DFT results

| Compound | Space group | System | Theory | Remark | Result |
|---|---|---|---|---|---|
| Ta6S | P-1 | boron in an interstitial position (B_i) | r²SCAN | - | single-atom boron binding energy in the host 1.26 eV; volume occupied by a single inserted B atom 6.2 Å³; change in total magnetization of the cell upon insertion of one B atom 0.00 μ_B |
| Co3Ni | P63/mmc | interstitial B | r²SCAN | - | single-atom boron binding energy in the host -0.93 eV; volume occupied by a single inserted B atom 9.2 Å³; change in total magnetization of the cell upon insertion of one B atom 0.55 μ_B |
| fcc Co | - | boron in an interstitial position (B_i) | r²SCAN | - | single-atom boron binding energy in the host -1.36 eV; volume occupied by a single inserted B atom 5.4 Å³; change in total magnetization of the cell upon insertion of one B atom -2.08 μ_B |
| HfZr4C5 | I4/mmm | interstitial B | r²SCAN | - | single-atom boron binding energy in the host -2.53 eV; volume occupied by a single inserted B atom 7.9 Å³; change in total magnetization of the cell upon insertion of one B atom 0.00 μ_B |
| GeAsTe2 | P4/mmm | boron in an interstitial position (B_i) | r2SCAN+rVV10 | - | single-atom boron binding energy in the host -0.98 eV; volume occupied by a single inserted B atom 61.6 Å³; change in total magnetization of the cell upon insertion of one B atom 0.00 μ_B |
| ScHf3N4 | Pm-3m | boron in an interstitial position (B_i) | r²SCAN | with one N atom pushed out of its site, sensitive to the k-mesh | single-atom boron binding energy in the host -3.48 eV |
| TaGe | P213 | boron in an interstitial position (B_i) | r²SCAN | - | single-atom boron binding energy in the host -1.19 eV; volume occupied by a single inserted B atom 3.5 Å³; change in total magnetization of the cell upon insertion of one B atom 0.00 μ_B |
| Mg2InSbN4 | Pmn21 | boron in an interstitial position (B_i) | r²SCAN | may include the filling of a band, with the framework broken | single-atom boron binding energy in the host -1.85 eV |
| Ca3Pd4Bi8 | Pbam | boron in an interstitial position (B_i) | r2SCAN+rVV10 | - | single-atom boron binding energy in the host -1.88 eV; volume occupied by a single inserted B atom 16.6 Å³; change in total magnetization of the cell upon insertion of one B atom 0.00 μ_B |
| ZrNi4In | F-43m | interstitial B | r²SCAN | - | single-atom boron binding energy in the host -1.32 eV; volume occupied by a single inserted B atom 10.6 Å³; change in total magnetization of the cell upon insertion of one B atom 1.36 μ_B |
| Ti3GaC | Cmcm | boron in an interstitial position (B_i) | r²SCAN | - | single-atom boron binding energy in the host -1.02 eV; volume occupied by a single inserted B atom 8.5 Å³; change in total magnetization of the cell upon insertion of one B atom 0.00 μ_B |
| CaCu6O8 | Fm-3m | boron in an interstitial position (B_i) | r²SCAN | - | single-atom boron binding energy in the host 5.20 eV; volume occupied by a single inserted B atom 20.8 Å³; change in total magnetization of the cell upon insertion of one B atom 2.24 μ_B |